Computed values

With DFT-HSE06, we obtain for tetragonal ordered CuGa0.25Al0.75 (space group P4/mmm) an average DOS within approximately ±0.2 eV of the Fermi level of 0.197 states/eV per atom.

Calculations on tetragonal YCoAl5 (space group P4/mmm) with OFR2 yield an average DOS within approximately ±0.2 eV of the Fermi level of 0.271 states/eV per atom.

With DFT-PBEsol, we obtain for cubic VNb (space group Fd-3m) an average DOS within approximately ±0.2 eV of the Fermi level of 1.574 states/eV per atom and an average electron speed at the Fermi level of 4.057 10⁵ m/s.

With EV93, we obtain for BaPdP (space group P63/mmc) (remark: doubtful) an average DOS within approximately ±0.2 eV of the Fermi level of 0.615 states/eV per atom.